cubic SrF2 in Fm-3m, no. 225; HSE06 hybrid DFT; calculated smallest direct gap 8.895 eV
Ta3Nb4VN8 in Cm, no. 8, -1.2% equibiaxial strain in (001); SevenNet-l3i5 (machine-learned potential); volume 11 Å³ per atom
LaYAl2O6 in I-42m, no. 121, under uniaxial strain of +0.8% in the [100] direction; DFT (PBE); calculated smallest direct gap 3.698 eV
Sc2InAlN4 in R3m, no. 160, +1% equibiaxial strain in (0001); DFT (PBEsol); calculated smallest direct gap 1.610 eV